Calculated properties

We ran r2SCAN meta-GGA on orthorhombic Cs2RuO4 (cesium ruthenate) [Pnma] and found that its formation energy is -1.50 eV per atom.

When Zn2V4O9 [C2/c] is calculated with r2SCAN+U, the formation energy is -2.27 eV per atom.

When BaSi2O2N2 [Pbcn] is calculated with r2SCAN meta-GGA, the formation energy is -2.29 eV per atom.

We ran r2SCAN meta-GGA on rhombohedral CaGeF6 [R-3] and found that its formation energy is -3.30 eV per atom.

When K2TiS3 [C2/c] is calculated with r2SCAN meta-GGA, the formation energy is -1.60 eV per atom.

We ran r2SCAN meta-GGA on hexagonal InZrPt2 [P6_3/mmc] and found that its formation energy is -0.96 eV per atom.

When tetragonal GaZnCo [P4/nmm] is calculated with r2SCAN meta-GGA, the formation energy is -0.03 eV per atom.

We ran r2SCAN meta-GGA on trigonal Mg2Na2Si2O7 [P-31m] and found that its formation energy is -2.81 eV per atom.

When CoIr [P-6m2] is calculated with r2SCAN meta-GGA, the formation energy is 0.01 eV per atom.

We ran r2SCAN meta-GGA on L12 Rh3Ta [Pm-3m] and found that its formation energy is -0.65 eV per atom.

We ran r2SCAN+rVV10 on triclinic RbH3P2O6 [P-1] and found that its formation energy is -1.83 eV per atom.

When orthorhombic barium pyrophosphate is calculated with r2SCAN meta-GGA, the formation energy is -3.02 eV per atom.

When LaCoGe2 [Cmcm] is calculated with r2SCAN meta-GGA, the formation energy is -0.66 eV per atom.

We ran r2SCAN+rVV10 on tetragonal MgLiSbO4 [P4_122] and found that its formation energy is -2.23 eV per atom.

We ran HSE06 hybrid DFT on Bi2CuO4 [P4/ncc] and found that its formation energy is -1.02 eV per atom.

When orthorhombic SnTi3C [Cmcm] is calculated with r2SCAN meta-GGA, the formation energy is -0.71 eV per atom.

When tetragonal ScLaSb [I4/mmm] is calculated with r2SCAN meta-GGA, the formation energy is -1.04 eV per atom.

We ran r2SCAN meta-GGA on rhombohedral ZnPbF6 [R-3] and found that its formation energy is -2.29 eV per atom.

We ran r2SCAN meta-GGA on RhZn5 [Immm] and found that its formation energy is -0.26 eV per atom.

When cubic Hg3S2F2 [I2_13] is calculated with r2SCAN+rVV10, the formation energy is -0.92 eV per atom.

We ran r2SCAN meta-GGA on V3Si2O8 [P21/c] and found that its formation energy is -2.73 eV per atom.

When Ba3Fe2Ga2Al2O12 [P21] is calculated with r2SCAN+U, the formation energy is -2.68 eV per atom.

We ran r2SCAN meta-GGA on Ag2AsSe3 [Imm2] and found that its formation energy is -0.10 eV per atom.

We ran HSE06 hybrid DFT on cubic Zn3CdS4 [P-43m] and found that its formation energy is -0.91 eV per atom.